Simulation summary

At the r2SCAN+rVV10 level, Mg5Sb3 in Cm shows a mean Bader basin volume (Mg) of 8.9 Å³ and a mean Bader basin volume (Sb) of 56.6 Å³.
At the r²SCAN level, YAgSn3 in Pbcm shows a states at the Fermi level per eV per atom of its element (Y 4d) of 0.61, a states at the Fermi level per eV per atom of its element (Ag 4d) of 0.068, a states at the Fermi level per eV per atom of its element (Sn 5s) of 0.041 and a states at the Fermi level per eV per atom of its element (Sn 5p) of 0.41.
At the r2SCAN+rVV10 level, LiAgBr2 in P-4m2 shows a distance to the next valence band of 0.00 eV.
According to r²SCAN, trinickel silicide (Ni3Si) in I4/mmm has an energy of formation of -0.39 eV per atom. Experiment gives Ni3Si (L12, Pm-3m) a formation enthalpy of -0.3848 eV/atom.